DFT results

Na₃SeO₄F (P4̄3m, #215) / r2SCAN meta-GGA / mean atoms-in-molecules (AIM) basin volume for Na 8.9 Å³ / mean atoms-in-molecules (AIM) basin volume for Se 8.7 Å³ / mean atoms-in-molecules (AIM) basin volume for O 17.8 Å³ / mean atoms-in-molecules (AIM) basin volume for F 18.3 Å³